DFT results

## RbAgC2 in P42/mmc
DD-PBE0 results
calculated min. direct gap: 4.609 eV

## tetragonal SrTe₃ in P-42₁m
HSE results
calculated min. direct gap: 1.590 eV

## orthorhombic CTe₂ in Pbcn
HSEsol results
calculated min. direct gap: 1.554 eV
hole effective mass mh* harmonically averaged over directions: 0.469 m₀

## monoclinic C₆H₂Cl₂O₄ in P2₁/c
DSH results
calculated min. direct gap: 3.334 eV